Calculated properties

formula & space group & case & theory & remark & result \\
\hline
C$_{2}$UZr & No. 166 & Cl at an interstitial site (Cl$_\text{i}$) & r2SCAN meta-GGA & with one C atom pushed out of its site, with the framework broken & binding energy of a single interstitial Cl atom -0.65 eV \\
B$_{10}$Ni$_{19}$Y$_{3}$ & No. 12 & Cl at an interstitial site (Cl$_\text{i}$) & r2SCAN meta-GGA & - & binding energy of a single interstitial Cl atom -2.64 eV; V(host + one Cl atom) − V(host) 15.3 Å³; net cell magnetic moment change ΔM for one added Cl atom 0.00 μB \\
ilmenite lithium niobate & - & Cl at an interstitial site (Cl$_\text{i}$) & r2SCAN meta-GGA & - & binding energy of a single interstitial Cl atom -3.29 eV; V(host + one Cl atom) − V(host) 32.8 Å³; net cell magnetic moment change ΔM for one added Cl atom 1 μB \\
Ga$_{4}$LaSr & No. 191 & Cl at an interstitial site (Cl$_\text{i}$) & r2SCAN meta-GGA & - & binding energy of a single interstitial Cl atom 1.51 eV; V(host + one Cl atom) − V(host) 22.7 Å³; net cell magnetic moment change ΔM for one added Cl atom 0.00 μB \\
Ta$_{3}$W$_{5}$ & No. 229 & Cl at an interstitial site (Cl$_\text{i}$) & r2SCAN meta-GGA & - & binding energy of a single interstitial Cl atom -5.37 eV; V(host + one Cl atom) − V(host) 19.4 Å³; net cell magnetic moment change ΔM for one added Cl atom 0.00 μB \\
Fe3AlSi2 & P4/mmm & interstitial Cl & r2SCAN meta-GGA & - & binding energy of a single interstitial Cl atom -6.45 eV; V(host + one Cl atom) − V(host) 21.1 Å³; net cell magnetic moment change ΔM for one added Cl atom 0.00 μB \\
HfNZr$_{4}$ & No. 15 & Cl at an interstitial site (Cl$_\text{i}$) & r2SCAN meta-GGA & - & binding energy of a single interstitial Cl atom 1.69 eV; V(host + one Cl atom) − V(host) 15.0 Å³; net cell magnetic moment change ΔM for one added Cl atom 0.00 μB \\
Si$_{3}$Y$_{4}$ & No. 220 & Cl at an interstitial site (Cl$_\text{i}$) & r2SCAN meta-GGA & with the framework broken & binding energy of a single interstitial Cl atom -0.16 eV \\
Ta$_{3}$W & No. 71 & Cl at an interstitial site (Cl$_\text{i}$) & r2SCAN meta-GGA & sensitive to the k-mesh & binding energy of a single interstitial Cl atom -2.56 eV \\
CoNiSi4 & P4/mmm & interstitial Cl & r2SCAN meta-GGA & with the framework broken & binding energy of a single interstitial Cl atom -5.28 eV \\
Ti2InN & P63/mmc & interstitial Cl & r2SCAN meta-GGA & with the framework broken & binding energy of a single interstitial Cl atom -3.17 eV \\
B1 indium phosphide & - & Cl at an interstitial site (Cl$_\text{i}$) & r2SCAN meta-GGA & with one P atom pushed out of its site, sensitive to the k-mesh, with the framework broken & binding energy of a single interstitial Cl atom 2.26 eV \\
WC-type VN & P-6m2 & interstitial Cl & r2SCAN meta-GGA & - & binding energy of a single interstitial Cl atom -11.56 eV; V(host + one Cl atom) − V(host) 21.8 Å³; net cell magnetic moment change ΔM for one added Cl atom 0.00 μB \\
Ba$_{2}$O$_{5}$Y$_{2}$ & No. 12 & Cl at an interstitial site (Cl$_\text{i}$) & r2SCAN meta-GGA & - & binding energy of a single interstitial Cl atom -1.13 eV; V(host + one Cl atom) − V(host) 15.7 Å³; net cell magnetic moment change ΔM for one added Cl atom 1 μB \\
CGaTi$_{6}$ & No. 148 & Cl at an interstitial site (Cl$_\text{i}$) & r2SCAN meta-GGA & - & binding energy of a single interstitial Cl atom -0.08 eV; V(host + one Cl atom) − V(host) 19.2 Å³; net cell magnetic moment change ΔM for one added Cl atom -4.65 μB \\
Ge$_{4}$Pt$_{3}$ & No. 166 & Cl at an interstitial site (Cl$_\text{i}$) & r2SCAN meta-GGA & with the framework broken & binding energy of a single interstitial Cl atom -1.33 eV \\
Fe$_{4}$Ge$_{8}$HoO$_{28}$Y$_{3}$ & No. 1 & Cl at an interstitial site (Cl$_\text{i}$) & r2SCAN+U & with the framework broken & binding energy of a single interstitial Cl atom -3.11 eV \\
B$_{2}$Nb$_{2}$Ru & No. 128 & Cl at an interstitial site (Cl$_\text{i}$) & r2SCAN meta-GGA & - & binding energy of a single interstitial Cl atom -5.75 eV; V(host + one Cl atom) − V(host) 17.2 Å³; net cell magnetic moment change ΔM for one added Cl atom 0.00 μB \\
orthorhombic Ge$_{3}$Ru$_{2}$ & - & Cl at an interstitial site (Cl$_\text{i}$) & r2SCAN meta-GGA & may include the filling of a band, for that concentration alone, with the framework broken & binding energy of a single interstitial Cl atom -4.50 eV \\
Ag$_{4}$Al$_{2}$Zn$_{3}$ & No. 2 & Cl at an interstitial site (Cl$_\text{i}$) & r2SCAN meta-GGA & with the framework broken & binding energy of a single interstitial Cl atom -1.61 eV \\
dititanium carbide & No. 227 & Cl at an interstitial site (Cl$_\text{i}$) & r2SCAN meta-GGA & - & binding energy of a single interstitial Cl atom 1.53 eV; V(host + one Cl atom) − V(host) 13.7 Å³; net cell magnetic moment change ΔM for one added Cl atom 0.00 μB \\
Sc2Zn3Ga3 & Pmmm & interstitial Cl & r2SCAN meta-GGA & with one Zn atom pushed out of its site, with the framework broken & binding energy of a single interstitial Cl atom 0.86 eV \\
STa$_{2}$ & No. 57 & Cl at an interstitial site (Cl$_\text{i}$) & r2SCAN meta-GGA & with one S atom pushed out of its site, with the framework broken & binding energy of a single interstitial Cl atom -1.92 eV \\
S$_{7}$Sc$_{5}$ & No. 12 & Cl at an interstitial site (Cl$_\text{i}$) & r2SCAN meta-GGA & - & binding energy of a single interstitial Cl atom -0.30 eV; V(host + one Cl atom) − V(host) 15.0 Å³; net cell magnetic moment change ΔM for one added Cl atom 0.00 μB \\